Simulation summary

crystal; space group; theory; remark; S_F, summed over both spins [Å⁻²]; Fermi velocity averaged over the Fermi surface [×10⁵ m/s]; density of states at the Fermi level [states/(eV atom)]
B2 PdBe; -; r2SCAN + spin-orbit coupling; "not checked against measurements; the lattice has imaginary phonons at 295 K in one or more functionals"; 38.1; 8.58; 0.517
L12 Zr3Al; -; TASK; not checked against measurements; 21.1; 4.41; 0.642
NiBe; Pm-3m; r2SCAN + spin-orbit coupling; "not checked against measurements; the lattice has imaginary phonons at 295 K in one or more functionals"; 40.0; 6.61; 0.606
orthorhombic IrSi; -; LAK; "not checked against measurements; the lattice has imaginary phonons at 295 K in one or more functionals"; 17.7; 5.03; 0.317
Ir2P; Fm-3m; TASK; "not checked against measurements; the lattice has imaginary phonons at 295 K in one or more functionals"; 33.4; 12.5; 0.238
L12 ZrIr3; Pm-3m; GGA-PBEsol; not checked against measurements; 39.1; 6.26; 0.747
Pt2CdZn; P4/mmm; r2SCAN meta-GGA; not checked against measurements; 26.3; 12.2; 0.229
AuIn2; Fm-3m; LAK; not checked against measurements; 26.8; 13.5; 0.314
SrAg2Ge2; I4/mmm; HSE06 hybrid DFT; not checked against measurements; 18.9; 10.1; 0.255
L12 Al3Sc; Pm-3m; r2SCAN meta-GGA; not checked against measurements; 23.2; 9.47; 0.291
LaPd; Cmcm; r2SCAN meta-GGA; not checked against measurements; 25.0; 5.84; 0.702
C15 MgCu2; -; RPBE; not checked against measurements; 35.8; 9.48; 0.380
CsCl-type LuPd; Pm-3m; RPBE; not checked against measurements; 35.1; 8.07; 0.581
NbAu2; P6/mmm; r2SCAN meta-GGA; "not checked against measurements; the lattice has imaginary phonons at 295 K in one or more functionals"; 17.6; 7.72; 0.274
C40 NbSi2; -; r2SCAN meta-GGA; not checked against measurements; 15.1; 4.92; 0.331
α-Mg; -; TASK; not checked against measurements; 20.3; 11.5; 0.282